Calculated properties

gaseous GaCl2(iPr-amd), name: dichloro(N,N'-diisopropylacetamidinato)gallium / binary-encounter-Bethe (BEB) theory on G0W0 levels//ωB97X-D3(BJ) (remark: this method missed its lab check) / peak total electron-impact ionization cross section: 35.5 Å²
gaseous IrCl2, name: iridium dichloride / binary-encounter-Bethe (BEB) theory on G0W0 levels//ωB97X-D3(BJ) (remark: not checked against measurements) / peak total electron-impact ionization cross section: 12.7 Å² / electron energy at the peak of the ionization cross section: 70 eV
gaseous SiCl2(PH3), name: dichloro(phosphine)silicon / binary-encounter-Bethe (BEB) theory on G0W0 levels//ωB97X-D3(BJ) (remark: this method missed its lab check) / peak total electron-impact ionization cross section: 16.0 Å²
gaseous AlH2(vinyl), name: dihydrido(vinyl)aluminium / binary-encounter-Bethe (BEB) theory on Hartree-Fock orbitals with an ωB97M-V threshold (remark: this method missed its lab check) / peak total electron-impact ionization cross section: 8.70 Å²
gaseous Hf(OiPr)2, name: diisopropoxohafnium / binary-encounter-Bethe (BEB) theory on G0W0 levels//ωB97X-D3(BJ) (remark: not checked against measurements) / peak total electron-impact ionization cross section: 26.8 Å² / electron energy at the peak of the ionization cross section: 72 eV
gaseous FeS2, name: iron disulfide / binary-encounter-Bethe (BEB) theory on G0W0 levels//ωB97X-D3(BJ) (remark: not checked against measurements; a ground state's spin is unsure; spin-contaminated) / peak total electron-impact ionization cross section: 11.3 Å² / electron energy at the peak of the ionization cross section: 66 eV
gaseous CCl2I2, name: dichlorodiiodomethane / binary-encounter-Bethe (BEB) theory on G0W0 levels//ωB97X-D3(BJ) (remark: this method missed its lab check) / peak total electron-impact ionization cross section: 19.4 Å²
gaseous SiMe(NH2)2, name: diamido(methyl)silicon / binary-encounter-Bethe (BEB) theory on G0W0 levels//ωB97X-D3(BJ) (remark: this method missed its lab check) / peak total electron-impact ionization cross section: 12.7 Å²
gaseous AlMe2(OSiH3), name: dimethyl(siloxo)aluminium / binary-encounter-Bethe (BEB) theory on G0W0 levels//ωB97X-D3(BJ) (remark: this method missed its lab check) / peak total electron-impact ionization cross section: 15.2 Å²
gaseous TiCl4(thf), name: tetrachloro(tetrahydrofuran)titanium / binary-encounter-Bethe (BEB) theory on G0W0 levels//ωB97X-D3(BJ) (remark: not checked against measurements) / peak total electron-impact ionization cross section: 29.6 Å² / electron energy at the peak of the ionization cross section: 73 eV
gaseous BH(NMe2), name: (dimethylamido)hydridoboron / binary-encounter-Bethe (BEB) theory on G0W0 levels//ωB97X-D3(BJ) (remark: this method missed its lab check) / peak total electron-impact ionization cross section: 10.7 Å²
gaseous SbCl3(thf), name: trichloro(tetrahydrofuran)antimony / binary-encounter-Bethe (BEB) theory on G0W0 levels//ωB97X-D3(BJ) (remark: this method missed its lab check) / peak total electron-impact ionization cross section: 27.4 Å²
gaseous YCl2(OtBu), name: (tert-butoxo)dichloroyttrium / binary-encounter-Bethe (BEB) theory on Hartree-Fock orbitals with an ωB97M-V threshold (remark: not checked against measurements) / peak total electron-impact ionization cross section: 21.7 Å² / electron energy at the peak of the ionization cross section: 76 eV
gaseous InH(NH2)2, name: diamidohydridoindium / binary-encounter-Bethe (BEB) theory on G0W0 levels//ωB97X-D3(BJ) (remark: this method missed its lab check) / peak total electron-impact ionization cross section: 10.7 Å²
gaseous CrO2I2, name: diiododioxochromium / binary-encounter-Bethe (BEB) theory on G0W0 levels//ωB97X-D3(BJ) (remark: not checked against measurements) / peak total electron-impact ionization cross section: 16.3 Å² / electron energy at the peak of the ionization cross section: 68 eV
gaseous WCl2, name: tungsten dichloride / binary-encounter-Bethe (BEB) theory on G0W0 levels//ωB97X-D3(BJ) (remark: not checked against measurements; a ground state's spin is unsure) / peak total electron-impact ionization cross section: 13.0 Å² / electron energy at the peak of the ionization cross section: 65 eV